DFT results

Q: What does HISS + one-dimensional multiphonon theory with HSE06 coupling give for N incorporated on the O sublattice (N_O) in m-hafnium oxide (on the O site with 3 Hf neighbours at a mean 2.08 Å, net spin 1 μB at charge 0 and 0 μB at charge -1, in a metastable form at charge -1) (remark: one charge is never the lowest (negative U); the host also self-traps holes; other routes probably dominate; near or past the s-wave limit, so it only shows fast capture; such values missed their lab check badly, and real capture can be far faster)?
A: The hole capture cross-section σp at 300 K via direct multiphonon emission, defect charge q = -1 before capture is 2.9e-18 cm².

Task: estimate the HISS + one-dimensional multiphonon theory with HSE06 coupling result for Si incorporated on the N sublattice (Si_N) in hexagonal gallium nitride (net spin 1 μB at charge +2 and 2 μB at charge +1, in a metastable form at charge +1) (remark: it has rearranged away from the named sites; one charge is never the lowest (negative U); the same atoms are lower as another defect; from an extrapolated curve; such values missed their lab check badly, and real capture can be far faster).
Answer: electron capture cross-section σn at 300 K via direct multiphonon emission, defect charge q = +2 before capture 7e-14 cm²

Task: estimate the r2SCAN + one-dimensional multiphonon theory with HSE06 coupling result for interstitial C in β-Si3N4 (space group P63/m) (net spin 2 μB at charge 0 and 1 μB at charge -1) (remark: the carrier changes its orbital on the way; from an extrapolated curve; other routes probably dominate; near or past the s-wave limit, so it only shows fast capture; such values missed their lab check badly, and real capture can be far faster).
Answer: hole capture cross-section σp at 300 K via direct multiphonon emission, defect charge q = -1 before capture 5.6e-14 cm²

Q: What does HISS + one-dimensional multiphonon theory with HSE06 coupling give for P incorporated on the O sublattice (P_O) in quartz (silica) (space group P3221) (net spin 1 μB at charge +2 and 2 μB at charge +1, in a metastable form at charge +1) (remark: it has rearranged away from the named sites; the carrier changes its orbital on the way; one vibration describes it poorly; other routes probably dominate; such values missed their lab check badly, and real capture can be far faster)?
A: The electron capture cross-section σn at 300 K via direct multiphonon emission, defect charge q = +2 before capture is 5.8e-22 cm².

Task: estimate the r2SCAN + one-dimensional multiphonon theory with HSE06 coupling result for Hg incorporated on the Zr sublattice (Hg_Zr) in monoclinic zirconia (space group P21/c) (net spin 1 μB at charge -1 and 0 μB at charge -2) (remark: one charge is never the lowest (negative U); the host also self-traps holes; from an extrapolated curve; other routes probably dominate; near or past the s-wave limit, so it only shows fast capture; depends on where the coupling is taken; such values missed their lab check badly, and real capture can be far faster).
Answer: hole capture cross-section σp at 300 K via direct multiphonon emission, defect charge q = -2 before capture 5.8e-14 cm²

Q: What does HISS + one-dimensional multiphonon theory with HSE06 coupling give for P incorporated on the O sublattice (P_O) in IGZO (space group P2/m) (with its cations ordered, on the O site with 3 In + 1 Zn neighbours at a mean 2.12 Å, net spin 1 μB at charge +4 and 0 μB at charge +3) (remark: it has rearranged away from the named sites; one charge is never the lowest (negative U); an unsure charge correction; one vibration describes it poorly; from an extrapolated curve; near or past the s-wave limit, so it only shows fast capture; such values missed their lab check badly, and real capture can be far faster)?
A: The electron capture cross-section σn at 300 K via direct multiphonon emission, defect charge q = +4 before capture is 3.8e-12 cm².

Q: What does HSE06 + one-dimensional multiphonon theory give for a F–vacancy defect pair (F_C–V_Si) in 4H-silicon carbide (space group P63mc) (on the hexagonal site of C and the quasi-cubic site of Si, net spin 1 μB at charge 0 and 0 μB at charge -1) (remark: the carrier changes its orbital on the way; such values missed their lab check badly, and real capture can be far faster)?
A: The electron capture cross-section σn at 300 K via direct multiphonon emission, defect charge q = 0 before capture is 4.5e-19 cm², the electron capture cross-section σn at 150 K via direct multiphonon emission, defect charge q = 0 before capture is 4.4e-19 cm², the electron capture cross-section σn at 450 K via direct multiphonon emission, defect charge q = 0 before capture is 6.5e-19 cm², the direct multiphonon rate coefficient for electron capture at T = 300 K into the defect with initial charge q = 0 is 8.9e-12 cm³/s and the Eσ for electron capture near 300 K, initial charge state q = 0 is 0.01 eV.

Task: estimate the HISS + one-dimensional multiphonon theory with HSE06 coupling result for N on Ge's site next to a vacancy of Ge in diamond-cubic Ge (space group Fd-3m) (net spin 1 μB at charge 0 and 0 μB at charge -1) (remark: the spin is unsure; a lower electronic state was found; from an extrapolated curve; near or past the s-wave limit, so it only shows fast capture; such values missed their lab check badly, and real capture can be far faster).
Answer: hole capture cross-section σp at 300 K via direct multiphonon emission, defect charge q = -1 before capture 8.3e-14 cm²

Q: What does HISS + one-dimensional multiphonon theory with HSE06 coupling give for an Ir interstitial (Ir_i) in silicon-I (net spin 1 μB at charge 0 and 0 μB at charge -1) (remark: such values missed their lab check badly, and real capture can be far faster)?
A: The electron capture cross-section σn at 300 K via direct multiphonon emission, defect charge q = 0 before capture is 1.9e-18 cm².